First-principles data

crystal & system & method & magnetic moment within the SiCl's atomic spheres (at 175.3 fs) [μB] & magnetic moment within the SiCl's atomic spheres (at 210.76 fs) [μB] & magnetic moment within the SiCl's atomic spheres (at 243.68 fs) [μB] \\
\hline
Cl/Si(111) with one Cl atop every surface Si atom & recoil ejection of SiCl from the surface, kick 50° from the outward normal at a random open azimuth to the group SiCl as a whole, which has 3 Si-Si bonds to the surface and whose Si lies 2.06 Å below the highest atom, 1.15 nm² cell at 0 K, one trajectory after a recoil of 8.811 eV & r2SCAN molecular dynamics & 0.02 & 0.16 & 0.22 \\